{"formula": "C5H5N3O", "sg": "P-1", "xc": "LDA", "remark": "doubtful", "hole conductivity effective mass (directional harmonic mean) [m_e]": 2.312}
{"formula": "triclinic C6H4ClN3", "sg": "P-1", "case": "at 1.5 GPa", "xc": "r2SCAN+rVV10", "remark": "doubtful", "hole conductivity effective mass (directional harmonic mean) [m_e]": 3.363}
{"formula": "cubic NaRb2NF6", "sg": "Fm-3m", "xc": "LDA", "hole conductivity effective mass (directional harmonic mean) [m_e]": 6.189}
{"formula": "trigonal PtSn3S3Se5", "sg": "P3m1", "xc": "r2SCAN+rVV10", "hole conductivity effective mass (directional harmonic mean) [m_e]": 1.158}
{"formula": "modified spinel dimagnesium silicate", "case": "+3.6% biaxial strain in the (001) plane", "xc": "r2SCAN", "remark": "doubtful: two programs disagree under PBEsol", "hole conductivity effective mass (directional harmonic mean) [m_e]": 2.273}
{"formula": "monoclinic CdLi2SiS2Se2", "sg": "C2", "xc": "mTASK", "hole conductivity effective mass (directional harmonic mean) [m_e]": 1.592}
{"formula": "tetragonal antimonyl bromide", "sg": "P4/nmm", "case": "+1.5% biaxial strain in the (001) plane", "xc": "r2SCAN+D3(BJ)", "hole conductivity effective mass (directional harmonic mean) [m_e]": 0.740, "E(ε) − E(0) [meV atom⁻¹]": 4.543, "average in-plane stress (tensile positive) [GPa]": 2.465}
{"formula": "Li3BiO4", "sg": "I4/mmm", "xc": "r2SCAN", "hole conductivity effective mass (directional harmonic mean) [m_e]": 1.385}
{"formula": "orthorhombic MgPbS2", "sg": "Pmmn", "xc": "r2SCAN", "hole conductivity effective mass (directional harmonic mean) [m_e]": 0.459}
{"formula": "hexagonal ordered Ge0.75Si0.25C", "sg": "P-6m2", "xc": "GLLB-SC", "hole conductivity effective mass (directional harmonic mean) [m_e]": 0.842}
{"formula": "rhombohedral CaS2C2O6Br6", "sg": "R-3", "xc": "rev-vdW-DF2", "remark": "doubtful", "hole conductivity effective mass (directional harmonic mean) [m_e]": 1.882}
{"formula": "rhombohedral LaH2Br", "sg": "R-3m", "case": "on the lattice of LaH2I", "xc": "r2SCAN+D3(BJ)", "hole conductivity effective mass (directional harmonic mean) [m_e]": 0.600, "C11 [GPa]": 87.80, "C12 [GPa]": 20.16, "C13 [GPa]": -2.61, "C33 [GPa]": -4.12}
{"formula": "Sr2AgO2Br", "sg": "R-3m", "xc": "r2SCAN", "remark": "doubtful", "hole conductivity effective mass (directional harmonic mean) [m_e]": 5.735}
{"formula": "post-perovskite PtCaO3", "case": "+2.25% shear strain between [100] and [010]", "xc": "TASK", "remark": "doubtful", "hole conductivity effective mass (directional harmonic mean) [m_e]": 2.147}
{"formula": "orthorhombic PdRuHf2P2", "sg": "Ama2", "xc": "PBEsol", "hole conductivity effective mass (directional harmonic mean) [m_e]": 0.530, "energy difference ΔE with respect to the I-42d ordered configuration [meV atom⁻¹]": 5.082}
{"formula": "Al4InP2Sb3", "sg": "Imm2", "case": "-0.75% uniaxial strain along [001]", "xc": "PBEsol", "hole conductivity effective mass (directional harmonic mean) [m_e]": 0.195, "E(ε) − E(0) [meV atom⁻¹]": 0.265, "uniaxial tensile stress (negative in compression) [GPa]": -0.419}
{"formula": "monoclinic Ti2ZrPb3O9", "sg": "Pm", "case": "+2.4% uniaxial strain along [001], other dimensions held", "xc": "PBEsol", "remark": "doubtful", "hole conductivity effective mass (directional harmonic mean) [m_e]": 0.539}
{"formula": "Sr2HfZrF12", "sg": "C222", "xc": "r2SCAN", "hole conductivity effective mass (directional harmonic mean) [m_e]": 3.234}
{"formula": "alpha-AgSbS2", "sg": "C2/c", "case": "+1.2% biaxial strain in the (100) plane", "xc": "PBEsol", "remark": "doubtful", "hole conductivity effective mass (directional harmonic mean) [m_e]": 0.858}
{"formula": "trigonal Y4SnS7", "sg": "P-3m1", "xc": "rev-vdW-DF2", "hole conductivity effective mass (directional harmonic mean) [m_e]": 1.218}
{"formula": "orthorhombic GaAlS2Se", "sg": "Cmc21", "case": "+0.8% biaxial strain in the (010) plane", "xc": "PBEsol+D3(BJ)", "hole conductivity effective mass (directional harmonic mean) [m_e]": 0.833}
{"formula": "Cd4Mg4Se7Te", "sg": "Pmm2", "xc": "PBEsol", "remark": "doubtful", "hole conductivity effective mass (directional harmonic mean) [m_e]": 0.380}
{"formula": "tetragonal calcium titanium trioxide perovskite", "xc": "GLLB-SC", "remark": "doubtful", "hole conductivity effective mass (directional harmonic mean) [m_e]": 2.283}
{"formula": "tetragonal AlIn2YN4", "sg": "I4/mmm", "xc": "r2SCAN", "hole conductivity effective mass (directional harmonic mean) [m_e]": 0.537}
{"formula": "monoclinic HfPbNa2Se4", "sg": "P2/m", "xc": "PBEsol", "hole conductivity effective mass (directional harmonic mean) [m_e]": 0.371, "Voigt–Reuss–Hill shear modulus [GPa]": 23.98, "aggregate Young's modulus Y (VRH) [GPa]": 59.93, "Voigt-Reuss-Hill Poisson ratio ν_VRH": 0.250, "polycrystalline P-wave velocity [km/s]": 3.397}
{"formula": "triclinic HgZn2Te3", "sg": "P1", "xc": "r2SCAN+rVV10", "hole conductivity effective mass (directional harmonic mean) [m_e]": 0.341}
{"formula": "hexagonal AgCuSc2O4", "sg": "P-6m2", "xc": "WC", "remark": "doubtful", "hole conductivity effective mass (directional harmonic mean) [m_e]": 6.267}
{"formula": "monoclinic Tl2ScYSe4", "sg": "P2/m", "xc": "WC", "hole conductivity effective mass (directional harmonic mean) [m_e]": 0.229}
{"formula": "rhombohedral BiCsSSe", "sg": "R3m", "case": "+1.6% biaxial strain in the (0001) plane, other dimensions held", "xc": "LDA", "hole conductivity effective mass (directional harmonic mean) [m_e]": 0.685, "E(ε) − E(0) [meV atom⁻¹]": 4.137, "average in-plane stress (tensile positive) [GPa]": 1.367}
{"formula": "KAgHgS2", "sg": "C2/m", "case": "+3% biaxial strain in the (010) plane", "xc": "PBEsol", "remark": "doubtful", "hole conductivity effective mass (directional harmonic mean) [m_e]": 0.217}
{"formula": "cotunnite (plumbous chloride)", "sg": "Pnma", "xc": "PBEsol", "hole conductivity effective mass (directional harmonic mean) [m_e]": 1.653}
{"formula": "HfAl2F8", "sg": "C2/m", "xc": "MGGAC", "hole conductivity effective mass (directional harmonic mean) [m_e]": 2.300}